formula & system & method & lowest q = 0 optical phonon frequency ν$_{opt}$ (minus sign if imaginary) [cm⁻¹] \\
\hline
CF$_{4}$ phase II & 1 GPa & r2SCAN+D3(BJ) & 48.40 \\